* half-Heusler YPtSb, (100) surface: r²SCAN work function 3.7 eV
* TiSi₂ (I4/mmm, No. 139), (105) surface: r²SCAN work function 4.0 eV [expt.: TiSi2 (Fddd): work function 4 eV (approximate mid-value of reported values)]
* CuAu₂O₄ (I4₁/a, No. 88), (100) surface: r2SCAN+U+rVV10 work function 6.5 eV
* NiRh₂Bi₆ (Pnnm, No. 58), (103) surface, non-spin-polarized: r²SCAN work function 4.4 eV
* LaCuSb2 (P4/nmm), (201) surface: PBEsol work function 4.0 eV
* Ba₃Ni₁₇Ga₁₀ (P3̄m1, No. 164), (0001) surface: r²SCAN work function 2.0 eV
* RhPt2 (I4/mmm), (102) surface: r2SCAN+rVV10 work function 5.3 eV
* FePd (P4/nmm, No. 129), (100) surface: r²SCAN work function 4.3 eV
* MoGeSb (P4/nmm, No. 129), (001) surface: PBEsol work function 4.7 eV
* Ti₂NbAl₃ (Cmmm, No. 65), (100) surface: r²SCAN work function 4.1 eV
* Ta2Si (I4/mcm), (310) surface: r²SCAN work function 4.2 eV
* Hf₅Ti₈Se₁₂S₁₄ (P3̄m1, No. 164), (0001) surface: r2SCAN+rVV10 work function 6.3 eV
* Zr₄SiN₃ (P6₃/mmc, No. 194), (0001) surface: r²SCAN work function 4.7 eV
* YB2C (Pbam), (021) surface: r²SCAN work function 3.0 eV
* In2Zr6C3S6 (R-3), (0001) surface: r²SCAN work function 4.3 eV
* Zr₄SiC₃ (P6₃/mmc, No. 194), (101̄0) surface: r²SCAN work function 3.3 eV
* Sc₂InSe (P6₃/mmc, No. 194), (101̄1) surface: r²SCAN work function 3.6 eV
* PrNiGe₃ (Cmmm, No. 65), (100) surface, non-spin-polarized: r²SCAN work function 4.0 eV
* BaNiCu₄ (P6̄m2, No. 187), (112̄0) surface, non-spin-polarized: r²SCAN work function 3.3 eV
* MnB₂ (Pnma, No. 62), (101) surface: r²SCAN work function 5.2 eV [expt.: MnB2 (P6/mmm): work function 4.14 eV (thermionic constant term, thermionic emission)]
* Y₂RuIr (Fm3̄m, No. 225), (331) surface: r²SCAN work function 3.5 eV
* ScTiNiSi2 (Pmmn), (012) surface, no spin: r²SCAN work function 4.0 eV
* Sr₄PtBO₃N (P4/nmm, No. 129), (001) surface: LDA work function 1.6 eV
* MnFe (Pmma, No. 51), (100) surface: r²SCAN work function 4.4 eV